compound; system; functional; remark; +2/+1 trap level above the ZnO valence band edge [eV]
Zn vacancy near the interface of amorphous Al2O3 on ZnO(11-20); 2.3 Å into the ZnO from interface 1; HISS; "one site in one model; the defect moves or rebonds away from this site; the same calculation in HSE06 missed its lab check"; 0.97